Simulation summary

## AgBS2 (space group I-42d)
r²SCAN+D4 results
conduction-band effective mass: 0.37 m_e

## ordered CsK0.5Rb0.5Se (space group P-4m2)
r²SCAN+rVV10 results
conduction-band effective mass: 0.34 m_e

## RbBeBr2Cl (space group Cmc2_1)
r²SCAN-L results
conduction-band effective mass: 0.40 m_e

## YSbO4 (space group I41/a)
r²SCAN results
conduction-band effective mass: 0.43 m_e

## MnGe2SeTe2 (space group P3m1)
HSE results
remark: not the ground state; doubtful: the gap is so narrow that the bands may be inverted
conduction-band effective mass: 0.18 m_e

## Ca2SnPb3Te6 (space group C2)
vdW-DF3-opt1 results
remark: doubtful
conduction-band effective mass: 0.15 m_e

## Ag2ZnTiS4 (space group I-4)
r²SCAN results
conduction-band effective mass: 0.84 m_e

## ordered In0.5Ga2.5BN4 (space group R3m)
GGA-PBEsol results
conduction-band effective mass: 0.26 m_e

## CrCdInF6 (space group P312)
LAK results
conduction-band effective mass: 1.50 m_e

## Zn2HfO4 (space group Pbam)
r²SCAN results
conduction-band effective mass: 0.33 m_e

## TiSnPtSe6 (space group P312)
r²SCAN+rVV10 results
remark: doubtful
conduction-band effective mass: 1.10 m_e

## K2AuH (space group R-3m)
MS1 results
remark: doubtful
conduction-band effective mass: 0.48 m_e